At the DFT-r2SCAN level, AlTi3N4 in Pm-3m shows a bulk modulus of 287 GPa. At the DFT-PBEsol level, PdCa in Cmcm shows a density of 5.40 g/cm³, an energy above competing phases of 8 meV/atom and a states at Fermi level of 0.35 per eV per atom. At the DFT-r2SCAN level, Co7Fe2Si3 in Immm shows a density of 7.81 g/cm³, an energy above competing phases of -2 meV/atom, a cohesive energy of 5.07 eV/atom and a states at Fermi level of 0.20 per eV per atom. At the DFT-HSE06 level, Bi3K2RbS6 in P-3m1 shows a highest vibration at Γ, without the longitudinal shift, in HSE06 of 269 cm⁻¹, a strength of the strongest infrared line in HSE06 of 3392 km/mol per formula unit, a strength per volume of all the infrared lines in HSE06 of 20.74 km/mol per Å³, a share of the strongest infrared line in the strength of all, in HSE06 of 49 % and a frequency of the strongest infrared line in HSE06 of 120 cm⁻¹. At the DFT-r2SCAN level, a (110)-oriented surface of CoFeGe2 in P21 shows a surface energy of 1.19 J/m2. According to DFT-r2SCAN, Al2Y2C3 in R-3m has a magnetic moment of 0.00 μB/atom. According to HSEsol, AuAgBr2 in C2/m has a calculated least direct gap of 2.45 eV, a calculated band gap with spin-orbit coupling of 2.37 eV, a density of 7.02 g/cm³ and an energy above competing phases of 52 meV/atom. At the TASK level, Li3YP2 in P-3m1 shows a calculated excess of the least direct gap over the band gap in TASK of 1.02 eV.